Calculated properties

gallium dangling bond back-bonded to three As atoms with an F atom added, near the interface of HfO<sub>2</sub> on GaAs(110), 0.9 Å below interface 1 on the GaAs side, top HfO<sub>2</sub>/GaAs(110) interface
functional: r2SCAN
remark: one site in one model; the site was built around H, so may be tight; a lower structure may be missing; the passivant also bonds to other atoms; not checked against measurements
F passivation (binding) energy vs. interstitial F at 6.7 Å depth in GaAs, E<sub>F</sub> − E<sub>VBM</sub> = 0 in GaAs, positive if bound: 2.68 eV
F binding energy, interstitial reference 6.7 Å into the GaAs (positive = bound), E<sub>F</sub> at the GaAs midgap: 2.68 eV
E<sub>b</sub> (positive = bound) vs. F_i at 6.7 Å depth in GaAs, E<sub>F</sub> = E<sub>CBM</sub> of GaAs: 2.54 eV